Simulation summary

## CeMn2Ge4O12 (space group No. 125), hydrogen in an interstitial position (H_i)
r2SCAN+U results
volume occupied by a single inserted H atom: 9.5 Å3
change in total cell magnetisation on addition of one hydrogen atom: 0.33 Bohr magnetons

## wurtzite-derived MgGeN2, substitutional carbon impurity at the nitrogen site (C_N)
r2SCAN+rVV10, against HSE06's band edges results
donor level below the CBM: 3.53 eV
dopant acceptor level above the VBM: 2.00 eV
deepest defect level measured from the nearest band edge: 2.00 eV

## Nd2Al3Ge (space group Pmm2)
r2SCAN+rVV10 results
bulk modulus: 76 GPa

## RbBeBr3 (space group C2/m)
r2SCAN+rVV10 results
magnetic moment per atom: 0.0 Bohr magnetons per atom

## Co3Ge5Si (space group No. 12)
r2SCAN results
remark: the magnetic order is undecided
magnetic moment per atom: 0.1 Bohr magnetons per atom

## NbNiSi (space group No. 62), helium in an interstitial position (He_i)
r2SCAN results
Eb of one added He atom: -4.26 eV
volume occupied by a single inserted He atom: 6.4 Å3
change in total cell magnetisation on addition of one helium atom: 0.00 Bohr magnetons

## LiSr8Mn15Sb16 (space group No. 8)
r2SCAN+rVV10 results
average volume per atom: 28 Å³/atom

## UMg16Al12 (space group I-43m)
r2SCAN results
average volume per atom: 20 Å³/atom

## Ag24CuSb7O32 (space group No. 1)
HSE06 results
calculated electronic band gap: 0.7 eV

## Cs2PbTe3(110) slab (space group No. 12)
r2SCAN+rVV10 results
γ_surf: 0.2 J/m2

## PtGeSe(010) slab (space group No. 29)
r2SCAN+rVV10 results
electron affinity Eea calculated with a semilocal XC functional: 4.95 eV
depth of the valence band maximum below the vacuum level in semilocal DFT: 5.75 eV

## monoclinic Cu6Sn5
LDA results
ρ: 8.76 g/cm^3
ΔE vs. competing phases: 11 meV atom⁻¹
total DOS at the Fermi energy: 0.32 per eV per atom
observed: Cu6Sn5 (NiAs type, P63/mmc): density = 8.28 g/cm³

## ScInS3(211) slab (space group No. 141)
r2SCAN+rVV10 results
remark: may be polar
γ_surf: 0.7 J/m2

## MnFe8 (space group No. 139)
r2SCAN results
magnetic moment per atom: 1.9 Bohr magnetons per atom

## Ca3La2Ag3VF18 (space group No. 6)
PBE0 results
calculated direct gap Eg^dir: 4.52 eV
ρ: 4.83 g/cm^3
ΔE vs. competing phases: 67 meV atom⁻¹

## NiAuBi2 (space group No. 164)
r2SCAN+rVV10 results
bulk modulus: 95 GPa

## PrAgAsP (space group Pnma)
r2SCAN+rVV10 results
remark: 4f moments left out
magnetic moment per atom: 0.0 Bohr magnetons per atom

## C6H14O4N4S (space group No. 15)
HSE06 results
calculated electronic band gap: 6.4 eV

## Zr3Te2 (space group I4/mmm)
r2SCAN+D4 results
ρ: 6.75 g/cm^3
ΔE vs. competing phases: 37 meV atom⁻¹
total DOS at the Fermi energy: 0.37 per eV per atom

## YZnAsO (space group No. 129)
r2SCAN+rVV10 results
magnetic moment per atom: 0.0 Bohr magnetons per atom

## antiperovskite Sc3InB
r2SCAN results
E_f: -0.5 eV atom⁻¹

## YNiGa (space group Pnma)
r2SCAN results
lowest formation energy of an AB + BA antisite defect pair: 0.82 eV

## Sr2Pd7ZnP3 (space group No. 119)
r2SCAN results
calculated electronic band gap: 0.0 eV

## half-Heusler YAuSn
r2SCAN results
ρ: 8.95 g/cm^3
ΔE vs. competing phases: -176 meV atom⁻¹
cohesive energy of the solid: 4.56 eV atom⁻¹